Simulation summary

- a-InGaZnO$_{4}$ (cooling rate 3 K/ps), O atom (bonded to 2 In, 1 Ga and 1 Zn; 3.05 Å from the defect) at interstitial H (charge +1; as a hydroxyl; nearest metals Zn at 2.4 Å, In at 2.6 Å, In at 2.7 Å, Zn at 2.9 Å and Zn at 3.0 Å): r²SCAN (remark: not checked against measurements; a learned potential made the glass; without the cell's charged background, about 0.2 eV higher per unit of positive charge; with the core hole its sign may differ) O 1s binding energy shift in the initial-state approximation, relative to the O mean in the pristine film 0.86 eV, O 1s BE shift (initial state only, same atom, defective minus pristine) 0.23 eV